Calculated properties

α-GeTe in R3m, +1% uniaxial deformation along [1-100], cell otherwise fixed by HLE17 -> theoretical band gap Eg 0.91 eV [experiment: unstrained GeTe (R3m): optical gap = 0.8 eV (crystalline, approximate absorption edge, probably Burstein-shifted above the true gap)]
Mg2CdZn2Se5 in R3m, +1.5% biaxial strain in the (0001) plane by PBEsol+D3(BJ) -> theoretical band gap Eg 1.29 eV